formula & symmetry & case & functional & result \\
\hline
CuO$_{6}$Pb$_{2}$W & C2/m, No. 12 & - & DFT-PBEsol & net magnetic moment μ 0.10 μ_B/atom \\
Sn$_{3}$TiSSe$_{7}$ & P3m1 & (0001) plane strained biaxially by +1.5%, remaining dimensions unchanged & PET-MAD-S 1.6+D3(BJ) (machine-learned potential) & elastic strain energy 5.011 meV/atom; mean biaxial stress (tension positive) 2.084 GPa \\